When Ba5Al2Sn5 (C2/m) is calculated with r²SCAN, the calculated band gap with spin-orbit coupling is 0.00 eV.
When Li<sub>2</sub>TiS<sub>3</sub> (C2/m) is calculated with r²SCAN, the mean electron mass is 1.20 electron masses.
We ran r2SCAN+rVV10 on Sc<sub>2</sub>S<sub>2</sub>ICl (Pmm2) and found that its electron mass within layers is 1.7 m_e, its electron density of states mass is 2.9 m_e, its effective density of conduction states at 300 K is 1.2e+20 per cm³, its distance to the next conduction band is 0.03 eV, its hole mass is 0.56 m_e and its hole mass within layers is 0.38 m_e.
When Cs<sub>2</sub>PbBr<sub>3</sub>Cl (Immm) is calculated with r2SCAN shifted to the HSE06 gap + spin-orbit coupling, the calculated onset above band gap is 0.00 eV, the onset of direct absorption at 10 per μm is 3.44 eV, the direct absorption at 589 nm is 3.5 per μm and the efficiency of an ideal solar cell 0.5 μm thick by direct absorption is 21.2 %.
We ran r2SCAN shifted to the HSE06 gap on K<sub>4</sub>RuO<sub>4</sub> (I4/m) and found that its refractive index at long wavelengths is 1.93, its electronic permittivity is 3.72, its refractive index at 589 nm is 2.05, its birefringence at long wavelengths is 0.287, its birefringence at 589 nm is 0.366 and its onset of direct absorption at 1 per μm is 2.22 eV.
We ran r²SCAN on MgPtSn (Pnma) and found that its unscreened plasma energy of free electrons is 4.57 eV, its least unscreened plasma energy over polarisations is 3.77 eV, its lowest plasmon is 15.41 eV, its plasmonic quality −ε1/ε2 at 633 nm is 0.24, its sunlight absorbed by an opaque piece is 39 % and its daylight through a 10 nm film is 29 %.
We ran r2SCAN+U on Ca<sub>2</sub>MnHfO<sub>6</sub> (P2<sub>1</sub>/c) and found that its bulk over shear modulus is 1.74, its longitudinal sound speed is 7.42 km/s, its transverse sound speed is 4.23 km/s, its mean sound speed is 4.70 km/s, its Debye temperature is 621 K and its minimum lattice thermal conductivity is 1.7 W/(m K).
When Ba<sub>2</sub>ZnAl<sub>7</sub> (P-4m2) is calculated with r²SCAN (remark: metallic, and in good metals electrons carry most of the heat), the electronic thermal conductivity by Wiedemann Franz at 300 K is 27 W/(m K), the bulk over shear modulus is 1.53, the longitudinal sound speed is 5.18 km/s, the transverse sound speed is 3.06 km/s, the mean sound speed is 3.39 km/s, the Debye temperature is 353 K and the minimum lattice thermal conductivity is 0.77 W/(m K).
We ran r²SCAN on Y<sub>2</sub>SiO<sub>4</sub>(CO<sub>3</sub>) (P-1) and found that its nearest neighbours (C–O) is 1.28 Å, its nearest neighbours (Si–O) is 1.61 Å and its nearest neighbours (Y–O) is 2.25 Å.
We ran r²SCAN on TlCoTiS<sub>3</sub> (P2<sub>1</sub>/m) and found that its nearest neighbours (Co–S) is 2.23 Å, its nearest neighbours (Ti–S) is 2.39 Å and its nearest neighbours (Tl–S) is 3.02 Å.
When Ba5SrAg6 (Cmmm) is calculated with r²SCAN, the shear modulus is 12.4 GPa, the Young's modulus is 32.2 GPa, the Poisson ratio is 0.30, the density is 5.92 g/cm³, the hydrostatic bulk modulus is 26.3 GPa and the universal anisotropy index is 0.01.
We ran r²SCAN on Rb<sub>2</sub>TlHoF<sub>6</sub> (I4/m) and found that its hole mass (in the ab plane) is 2.0 m_e and its hole mass (along c) is 1.1 m_e.